DFT results

Q: What does LDA give for InBiS$_2$ (P3m1) (under 6 GPa)?
A: The calculated band gap is 0.00 eV.